DFT results

With r2SCAN, harmonic, we obtain for FeB2 (No. 62) a lowest optical phonon at Γ (negative if imaginary) by r2SCAN of 247 cm⁻¹, a highest phonon at Γ without the LO shift by r2SCAN of 947 cm⁻¹, a lowest phonon among the waves that double the cell (negative if imaginary) by r2SCAN of 188 cm⁻¹, a most imaginary phonon (negative, or 0 if there is none) by r2SCAN of 0 cm⁻¹, a top of the phonon spectrum by r2SCAN of 947 cm⁻¹ and a mean phonon frequency by r2SCAN of 503 cm⁻¹.

Calculations on Fe2SrSb2O8 (No. 14) with r2SCAN+U yield a volume of 14.8 Å³ per atom.

Calculations on the (010) marcasite-type RuP2 surface with r2SCAN meta-GGA yield a surface energy of 1.72 J/m².

Calculations on La2OC2N4 (No. 15) with r2SCAN meta-GGA yield a shear modulus of 39 GPa and a Young's modulus of 103 GPa.

Calculations on GaFe3N (No. 166) with r2SCAN meta-GGA yield a density of 7.49 g/cm³, an energy above competing phases of 175 meV/atom, a cohesive energy of 4.41 eV/atom and a states at Fermi level of 0.19 per eV per atom.

Calculations on Rh2MgTe4 (No. 12) with r2SCAN meta-GGA yield a density of 6.72 g/cm³, an energy above competing phases of 177 meV/atom, a cohesive energy of 3.54 eV/atom and a states at Fermi level of 0.59 per eV per atom.

Calculations on the (010) TaScO4 surface (No. 15) with HSE06, as a correction to r2SCAN yield an electron affinity by HSE06 of 3.75 eV and an ionisation energy by HSE06 of 9.18 eV.

With r2SCAN meta-GGA, we obtain for FeV20Si4C7 (No. 35) a volume of 10.9 Å³ per atom.

With r2SCAN meta-GGA, we obtain for MgY3 (No. 194) a largest atomic moment of 0.07 μB, a magnetisation of 0.00 T, a size of the spin polarisation at Fermi level of 0.00 % and a lead of parallel spins over the best other order of -4 meV per magnetic atom.

Calculations on CeSn3 (Pm-3m) with r2SCAN meta-GGA (remark: the magnetic order is undecided) yield a magnetic moment of 0.26 μB per atom.

Calculations on CsAuSiS3 (C2/m) with r2SCAN+rVV10 yield a magnetic moment of 0.00 μB per atom.

Calculations on Hf2Ge (No. 140) with r2SCAN+rVV10 yield a bulk modulus of 144 GPa.